Simulation summary

| Formula | Symmetry | Functional | C13 [GPa] | C33 [GPa] | C44 [GPa] | Polycrystalline Poisson's ratio ν (Hill average) | Longitudinal wave speed cL in a polycrystal [km/s] | Transverse acoustic velocity vT in polycrystalline form [km/s] |
|---|---|---|---|---|---|---|---|---|
| K2BaSrI6 | R3 | PBEsol | 10.95 | 14.23 | 4.65 | 0.379 | 2.223 | 0.982 |
| ScTaP2 | #123 | HSE06 | 55.66 | 349.0 | 58.92 | 0.266 | 6.087 | 3.436 |